- sulvanite-type Cu3VTe4 (space group P-43m): DFT-r2SCAN κ_lat along the a axis at 300 K from the phonon Boltzmann equation in r2SCAN 6.33 W/(m·K), r2SCAN lattice thermal conductivity κL in the b direction at 300 K from the phonon Boltzmann equation 6.33 W/(m·K), lattice thermal conductivity along the c axis at 300 K (BTE, r2SCAN) 6.33 W/(m·K), MFP below which phonons contribute 50% of κ_lat at 300 K (r²SCAN, BTE) 99.6 nm, isotopically pure average lattice thermal conductivity at 300 K (r2SCAN, BTE) 6.47 W/(m·K), τ_4ph⁻¹/τ_tot⁻¹ for heat-carrying modes (r2SCAN-BTE, T = 300 K) 12.3 %
- Zn3WN4 (space group Pmn21): DFT-r2SCAN κ_lat along the a axis at 300 K from the phonon Boltzmann equation in r2SCAN 36.89 W/(m·K), r2SCAN lattice thermal conductivity κL in the b direction at 300 K from the phonon Boltzmann equation 33.02 W/(m·K), lattice thermal conductivity along the c axis at 300 K (BTE, r2SCAN) 41.08 W/(m·K), MFP below which phonons contribute 50% of κ_lat at 300 K (r²SCAN, BTE) 208.7 nm, isotopically pure average lattice thermal conductivity at 300 K (r2SCAN, BTE) 41.97 W/(m·K), τ_4ph⁻¹/τ_tot⁻¹ for heat-carrying modes (r2SCAN-BTE, T = 300 K) 8.5 %
- Ti3Sn7O20 (titanium tin oxide) (space group Cmmm): DFT-r2SCAN κ_lat along the a axis at 300 K from the phonon Boltzmann equation in r2SCAN 15.37 W/(m·K), r2SCAN lattice thermal conductivity κL in the b direction at 300 K from the phonon Boltzmann equation 14.57 W/(m·K), lattice thermal conductivity along the c axis at 300 K (BTE, r2SCAN) 18.60 W/(m·K), MFP below which phonons contribute 50% of κ_lat at 300 K (r²SCAN, BTE) 58.1 nm, isotopically pure average lattice thermal conductivity at 300 K (r2SCAN, BTE) 16.55 W/(m·K), τ_4ph⁻¹/τ_tot⁻¹ for heat-carrying modes (r2SCAN-BTE, T = 300 K) 4.1 %
- ordered Cd0.25Zn0.75S (space group P-43m): DFT-r2SCAN κ_lat along the a axis at 300 K from the phonon Boltzmann equation in r2SCAN 14.98 W/(m·K), r2SCAN lattice thermal conductivity κL in the b direction at 300 K from the phonon Boltzmann equation 14.98 W/(m·K), lattice thermal conductivity along the c axis at 300 K (BTE, r2SCAN) 14.98 W/(m·K), MFP below which phonons contribute 50% of κ_lat at 300 K (r²SCAN, BTE) 234.7 nm, isotopically pure average lattice thermal conductivity at 300 K (r2SCAN, BTE) 15.75 W/(m·K), proportion of the scattering of heat-conducting phonons due to four-phonon processes at 300 K with the r²SCAN meta-GGA 18.6 %
- Zn2AlO2N (space group Cmc2_1): DFT-r2SCAN κ_lat along the a axis at 300 K from the phonon Boltzmann equation in r2SCAN 23.57 W/(m·K), r2SCAN lattice thermal conductivity κL in the b direction at 300 K from the phonon Boltzmann equation 26.60 W/(m·K), lattice thermal conductivity along the c axis at 300 K (BTE, r2SCAN) 26.43 W/(m·K), MFP below which phonons contribute 50% of κ_lat at 300 K (r²SCAN, BTE) 233.9 nm, isotopically pure average lattice thermal conductivity at 300 K (r2SCAN, BTE) 26.85 W/(m·K), τ_4ph⁻¹/τ_tot⁻¹ for heat-carrying modes (r2SCAN-BTE, T = 300 K) 6.5 %
- Ga2GeSe (space group I-42d): DFT-r2SCAN κ_lat along the a axis at 300 K from the phonon Boltzmann equation in r2SCAN 9.93 W/(m·K), r2SCAN lattice thermal conductivity κL in the b direction at 300 K from the phonon Boltzmann equation 9.93 W/(m·K), lattice thermal conductivity along the c axis at 300 K (BTE, r2SCAN) 9.65 W/(m·K), MFP below which phonons contribute 50% of κ_lat at 300 K (r²SCAN, BTE) 87.7 nm, isotopically pure average lattice thermal conductivity at 300 K (r2SCAN, BTE) 10.07 W/(m·K), τ_4ph⁻¹/τ_tot⁻¹ for heat-carrying modes (r2SCAN-BTE, T = 300 K) 10.1 %
- Hg2PbSiP4 (space group I-4): DFT-r2SCAN κ_lat along the a axis at 300 K from the phonon Boltzmann equation in r2SCAN 1.87 W/(m·K), r2SCAN lattice thermal conductivity κL in the b direction at 300 K from the phonon Boltzmann equation 1.87 W/(m·K), lattice thermal conductivity along the c axis at 300 K (BTE, r2SCAN) 1.48 W/(m·K), MFP below which phonons contribute 50% of κ_lat at 300 K (r²SCAN, BTE) 88.5 nm, isotopically pure average lattice thermal conductivity at 300 K (r2SCAN, BTE) 1.75 W/(m·K), τ_4ph⁻¹/τ_tot⁻¹ for heat-carrying modes (r2SCAN-BTE, T = 300 K) 25.0 %
- GaSi2Sb (space group I-42d): r2SCAN+rVV10 κ_lat along the a axis at 300 K from the phonon Boltzmann equation in r2SCAN 57.62 W/(m·K), r2SCAN lattice thermal conductivity κL in the b direction at 300 K from the phonon Boltzmann equation 57.62 W/(m·K), lattice thermal conductivity along the c axis at 300 K (BTE, r2SCAN) 52.73 W/(m·K), MFP below which phonons contribute 50% of κ_lat at 300 K (r²SCAN, BTE) 441.9 nm, isotopically pure average lattice thermal conductivity at 300 K (r2SCAN, BTE) 60.29 W/(m·K), τ_4ph⁻¹/τ_tot⁻¹ for heat-carrying modes (r2SCAN-BTE, T = 300 K) 15.0 %
- Y2AgTe (yttrium silver telluride) (space group Cmcm): DFT-r2SCAN (remark: without scattering by electrons; metallic, and in good metals electrons carry most of the heat; the lattice part leaves out scattering by electrons, so may be too high) κ_lat along the a axis at 300 K from the phonon Boltzmann equation in r2SCAN 4.44 W/(m·K), r2SCAN lattice thermal conductivity κL in the b direction at 300 K from the phonon Boltzmann equation 1.67 W/(m·K), lattice thermal conductivity along the c axis at 300 K (BTE, r2SCAN) 5.11 W/(m·K), isotopically pure average lattice thermal conductivity at 300 K (r2SCAN, BTE) 3.77 W/(m·K), κL along the highest-κ direction at 300 K (r2SCAN, BTE) 5.11 W/(m·K)
- CdGa4As4Se (space group R3m): r2SCAN+rVV10 κ_lat along the a axis at 300 K from the phonon Boltzmann equation in r2SCAN 13.97 W/(m·K), r2SCAN lattice thermal conductivity κL in the b direction at 300 K from the phonon Boltzmann equation 13.97 W/(m·K), lattice thermal conductivity along the c axis at 300 K (BTE, r2SCAN) 5.10 W/(m·K), MFP below which phonons contribute 50% of κ_lat at 300 K (r²SCAN, BTE) 52.0 nm, isotopically pure average lattice thermal conductivity at 300 K (r2SCAN, BTE) 11.22 W/(m·K), τ_4ph⁻¹/τ_tot⁻¹ for heat-carrying modes (r2SCAN-BTE, T = 300 K) 14.6 %
- Mg2In2S5 (magnesium indium sulfide) (space group P-3m1): r2SCAN+rVV10 κ_lat along the a axis at 300 K from the phonon Boltzmann equation in r2SCAN 7.93 W/(m·K), r2SCAN lattice thermal conductivity κL in the b direction at 300 K from the phonon Boltzmann equation 7.93 W/(m·K), lattice thermal conductivity along the c axis at 300 K (BTE, r2SCAN) 1.34 W/(m·K), MFP below which phonons contribute 50% of κ_lat at 300 K (r²SCAN, BTE) 35.0 nm, isotopically pure average lattice thermal conductivity at 300 K (r2SCAN, BTE) 5.79 W/(m·K), τ_4ph⁻¹/τ_tot⁻¹ for heat-carrying modes (r2SCAN-BTE, T = 300 K) 11.8 %
- Ca3Sn2O7 (calcium tin oxide) (space group Cmc2_1): DFT-r2SCAN κ_lat along the a axis at 300 K from the phonon Boltzmann equation in r2SCAN 4.12 W/(m·K), r2SCAN lattice thermal conductivity κL in the b direction at 300 K from the phonon Boltzmann equation 4.87 W/(m·K), lattice thermal conductivity along the c axis at 300 K (BTE, r2SCAN) 5.31 W/(m·K), MFP below which phonons contribute 50% of κ_lat at 300 K (r²SCAN, BTE) 42.9 nm, isotopically pure average lattice thermal conductivity at 300 K (r2SCAN, BTE) 4.79 W/(m·K), τ_4ph⁻¹/τ_tot⁻¹ for heat-carrying modes (r2SCAN-BTE, T = 300 K) 8.7 %
- Zn2PbSiAs4 (space group I-4): DFT-r2SCAN κ_lat along the a axis at 300 K from the phonon Boltzmann equation in r2SCAN 9.27 W/(m·K), r2SCAN lattice thermal conductivity κL in the b direction at 300 K from the phonon Boltzmann equation 9.27 W/(m·K), lattice thermal conductivity along the c axis at 300 K (BTE, r2SCAN) 8.03 W/(m·K), MFP below which phonons contribute 50% of κ_lat at 300 K (r²SCAN, BTE) 185.5 nm, isotopically pure average lattice thermal conductivity at 300 K (r2SCAN, BTE) 8.98 W/(m·K), τ_4ph⁻¹/τ_tot⁻¹ for heat-carrying modes (r2SCAN-BTE, T = 300 K) 8.1 %
- Cu2In2TeS3 (space group C2): DFT-r2SCAN κ_lat along the a axis at 300 K from the phonon Boltzmann equation in r2SCAN 6.36 W/(m·K), r2SCAN lattice thermal conductivity κL in the b direction at 300 K from the phonon Boltzmann equation 5.93 W/(m·K), lattice thermal conductivity along the c axis at 300 K (BTE, r2SCAN) 6.59 W/(m·K), MFP below which phonons contribute 50% of κ_lat at 300 K (r²SCAN, BTE) 138.4 nm, isotopically pure average lattice thermal conductivity at 300 K (r2SCAN, BTE) 6.30 W/(m·K), τ_4ph⁻¹/τ_tot⁻¹ for heat-carrying modes (r2SCAN-BTE, T = 300 K) 17.0 %
- ZrCuSiAs-type LaMnAsO: DFT-r2SCAN (remark: without scattering by spins) κ_lat along the a axis at 300 K from the phonon Boltzmann equation in r2SCAN 13.39 W/(m·K), r2SCAN lattice thermal conductivity κL in the b direction at 300 K from the phonon Boltzmann equation 13.39 W/(m·K), lattice thermal conductivity along the c axis at 300 K (BTE, r2SCAN) 5.29 W/(m·K), isotopically pure average lattice thermal conductivity at 300 K (r2SCAN, BTE) 10.69 W/(m·K), κL along the highest-κ direction at 300 K (r2SCAN, BTE) 13.39 W/(m·K)
- stannite Cu2HgGeTe4 (space group I-42m): r2SCAN+rVV10 (remark: without scattering by electrons) κ_lat along the a axis at 300 K from the phonon Boltzmann equation in r2SCAN 2.90 W/(m·K), r2SCAN lattice thermal conductivity κL in the b direction at 300 K from the phonon Boltzmann equation 2.90 W/(m·K), lattice thermal conductivity along the c axis at 300 K (BTE, r2SCAN) 2.23 W/(m·K), isotopically pure average lattice thermal conductivity at 300 K (r2SCAN, BTE) 2.70 W/(m·K), κL along the highest-κ direction at 300 K (r2SCAN, BTE) 2.90 W/(m·K)